Calculations on a neutral W vacancy in WIr7 [Fm-3m] (32-atom cell) with OFR2 yield a density of states within about 0.4 eV of the Fermi energy of 0.809 states/eV per atom.

With DFT (r2SCAN), we obtain for the neutral point defect Ga<sub>Pd</sub> in tetragonal LaPdGaN [P4/nmm] (32-atom cell) a density of states within about 0.4 eV of the Fermi energy of 0.317 states/eV per atom.

Calculations on the point defect As<sub>P</sub> in tetragonal Ba<sub>4</sub>GeP [P4/mmm] (1 in 4) with DFT (r2SCAN) yield a density of states within about 0.4 eV of the Fermi energy of 0.531 states/eV per atom.

Calculations on the neutral point defect V<sub>Pt</sub> (next to 12 Mo) in monoclinic WMo<sub>8</sub>Pt<sub>3</sub> [P2/m] (24-atom cell) with hybrid DFT (HSE06) yield a density of states within about 0.4 eV of the Fermi energy of 0.714 states/eV per atom.

With MS1, we obtain for the neutral point defect B<sub>i</sub> in rhombohedral Bi<sub>4</sub>Se<sub>2</sub>S [R-3m] (28-atom cell) a density of states within about 0.4 eV of the Fermi energy of 0.274 states/eV per atom.

With revTPSS, we obtain for Sc4CS3 [Cmmm] a density of states within about 0.4 eV of the Fermi energy of 0.320 states/eV per atom.

With r²SCAN+rVV10, we obtain for the neutral point defect Sn<sub>i</sub> in tetragonal MgYSn<sub>2</sub> [I4/mmm] (36-atom cell) a density of states within about 0.4 eV of the Fermi energy of 0.430 states/eV per atom.

Calculations on monoclinic AgZnBi [C2/m] with SCAN+rVV10 yield a density of states within about 0.4 eV of the Fermi energy of 0.263 states/eV per atom.

Calculations on orthorhombic KAg<sub>3</sub>Cl<sub>5</sub>F [Amm2] with DFT (r2SCAN) yield a density of states within about 0.4 eV of the Fermi energy of 0.391 states/eV per atom.

With hybrid DFT (HSE06), we obtain for tetragonal Zr<sub>2</sub>TaSi<sub>2</sub> [P4/mbm] (remark: doubtful: the average over energy may be far from the value at the Fermi level itself, and can even change the other way) a density of states within about 0.4 eV of the Fermi energy of 0.344 states/eV per atom.

With DFT-PBEsol, we obtain for the point defect Bi<sub>Si</sub> (next to 6 Ti) in trigonal WTi<sub>5</sub>C<sub>4</sub>Si<sub>2</sub> [P3m1] (1 in 8) a density of states within about 0.4 eV of the Fermi energy of 0.318 states/eV per atom.

With r²SCAN+SOC, we obtain for the point defect Si<sub>Ga</sub> (site 4 of 5) in trigonal Ga<sub>5</sub>Al<sub>3</sub>N<sub>5</sub>P<sub>3</sub> [P3m1] (1 in 15) a density of states within about 0.4 eV of the Fermi energy of 0.093 states/eV per atom.

Calculations on the point defect O<sub>N</sub> (site 3 of 6) in triclinic In<sub>7</sub>N<sub>6</sub>As [P1] (1 in 12) with DFT (r2SCAN) yield a density of states within about 0.4 eV of the Fermi energy of 0.080 states/eV per atom.

With hybrid DFT (HSE06), we obtain for the neutral point defect V<sub>Cu</sub> (site 2 of 3) in monoclinic NiCu<sub>3</sub> [C2/m] (32-atom cell) a density of states within about 0.4 eV of the Fermi energy of 0.236 states/eV per atom.

With optB86b-vdW, we obtain for tetragonal Pd<sub>12</sub>CuSn<sub>3</sub> [P4/mmm] a density of states within about 0.4 eV of the Fermi energy of 0.711 states/eV per atom.

Calculations on rhombohedral LaYSbTe [R3m] with hybrid DFT (HSE06) yield a density of states within about 0.4 eV of the Fermi energy of 0.369 states/eV per atom.

With r²SCAN+D3(BJ)-ATM, we obtain for monoclinic HfTaSe<sub>2</sub>Te<sub>2</sub> [C2/m] a density of states within about 0.4 eV of the Fermi energy of 0.440 states/eV per atom.

With SOGGA11, we obtain for the point defect Pt<sub>Cu</sub> (site 1 of 3) in tetragonal La<sub>2</sub>NiCu<sub>3</sub>Si<sub>4</sub> [P-4m2] (1 in 9) a density of states within about 0.4 eV of the Fermi energy of 0.398 states/eV per atom.

With rev-vdW-DF2, we obtain for the point defect Se<sub>N</sub> in trigonal Hf<sub>6</sub>N<sub>2</sub>O [P-31m] (1 in 6) a density of states within about 0.4 eV of the Fermi energy of 0.612 states/eV per atom.

With r²SCAN+D3(BJ)-ATM+SOC, we obtain for the neutral point defect V<sub>Sr</sub> (site 6 of 7) in tetragonal ordered Ba<sub>0.0625</sub>Sr<sub>0.9375</sub> [P4/mmm] (32-atom cell) a density of states within about 0.4 eV of the Fermi energy of 1.275 states/eV per atom.

Calculations on TaCo6Al [P-6m2] with hybrid DFT (HSE06) yield a density of states within about 0.4 eV of the Fermi energy of 0.258 states/eV per atom, an electron spin polarization in an energy window around E<sub>F</sub> of -6.29 % and a largest single-site spin moment (m<sub>max</sub>) of 1.665 Bohr magnetons.

Calculations on the neutral point defect Li<sub>i</sub> in rhombohedral Ba<sub>6</sub>Os<sub>2</sub>N<sub>6</sub>O [R-3] (30-atom cell) with AM05 yield a density of states within about 0.4 eV of the Fermi energy of 0.595 states/eV per atom, a net spin magnetic moment per cell of 0.001 Bohr magnetons and a largest single-site spin moment (m<sub>max</sub>) of 0.001 Bohr magnetons.

With DFT (r2SCAN), we obtain for the point defect Cu<sub>Au</sub> (next to 4 Au, 6 Pd and 2 Sc) in monoclinic Sc<sub>2</sub>Pd<sub>5</sub>Au<sub>5</sub> [C2/m] (1 in 15) a density of states within about 0.4 eV of the Fermi energy of 0.302 states/eV per atom.

With DFT (r2SCAN), we obtain for the neutral point defect V<sub>As</sub> in cubic LaOs<sub>4</sub>As<sub>12</sub> [Im-3] (34-atom cell) a density of states within about 0.4 eV of the Fermi energy of 0.174 states/eV per atom.